Calculated properties

## eta-TiNi3 in P63/mmc, (0001) surface, 6.2 Å film
MACE-MPA-0 (machine-learned potential) results
γ_surf: 1.89 J m-2

## MnCo in P-6m2, (11-20) surface, 7.3 Å film
LDA results
remark: doubtful
electronic density of states near the Fermi level (within about 0.2 eV): 2.007 states/eV per atom